DFT results

Crystal; System; Theory; Remark; Result
wurtzite aluminum nitride; Au incorporated on the Al sublattice, charge +1, spin 3/2, about C3v symmetry, nucleus: N with 3 Al at 1.89 to 1.91 Å and 1 Au at 2.11 Å, 2.11 Å from the atom with the most spin, mean of 3 alike; hybrid DFT (HSE06); -; "isotropic ¹⁴N hyperfine coupling a 5.69 MHz; axial ¹⁴N hyperfine coupling b (A∥ = a + 2b) 6.19 MHz; quadrupole coupling eQVzz/h of ¹⁴N 4.33 MHz; field-gradient asymmetry η 0.02; net spin on the atom (in its Voronoi cell) 0.462 electrons; net s spin on the atom (in its PAW sphere) 0.012 electrons"
α-gallium(III) nitride; complex of In incorporated on the Ga sublattice and F incorporated on the N sublattice, charge +1, spin 1/2, about Cs symmetry, nucleus: N with 3 Ga at 1.92 to 1.93 Å and 1 In at 2.12 Å, 2.12 Å from the atom with the most spin, mean of 2 alike; PBEsol on HSE06 geometries; this charge is never the stable one; "isotropic ¹⁴N hyperfine coupling a 16.1 MHz; axial ¹⁴N hyperfine coupling b (A∥ = a + 2b) 2.83 MHz; quadrupole coupling eQVzz/h of ¹⁴N -0.23 MHz; net spin on the atom (in its Voronoi cell) 0.060 electrons"